Task: estimate the transition-state theory on r2SCAN+rVV10 result for the reaction O-H* + SiMe(OMe)3 → O-SiMe(OMe)2* + MeOH (first ligand exchange) on α-cristobalite SiO2(101) surface with a single-silanol density of 4.9 nm⁻² (1.63 nm² cell) (remark: this method missed its lab check on barriers; a higher saddle may lie on the way).
Answer: log k (base 10, s⁻¹) referenced to the adsorbed state, T = 100 °C -1.8, log k (base 10, s⁻¹) referenced to the adsorbed state, T = 200 °C 1.0, log k (base 10, s⁻¹) referenced to the adsorbed state, T = 300 °C 2.7 and log k (base 10, s⁻¹) referenced to the adsorbed state, T = 400 °C 4.0

Q: What does transition-state theory on ωB97M-V//r2SCAN+rVV10 with a CCSD(T) cluster correction give for the reaction SiH2* → Si* + H2(g) (elimination from an adsorbed fragment; the group's H leaves with one of its own H atoms) bridging neighbouring atoms of two dimers in one row (Ge and Ge) on Ge-monolayer-covered Si(001)-(2×1), H-terminated except at the reaction site (2.36 nm² cell) (remark: not checked against measurements)?
A: The log10 k (k in s⁻¹) at 400 °C is -2.1, the log10 k (k in s⁻¹) at 600 °C is 1.5, the log10 k (k in s⁻¹) at 800 °C is 3.8 and the log10 k (k in s⁻¹) at 1000 °C is 5.4.